Computed values

Al4PN3 in Pm-3m by GGA-PBEsol (remark: doubtful: the cell and its end members may not have kept one structure) → formation energy referenced to the Fm-3m phases of AlN and AlP 554.0 meV per atom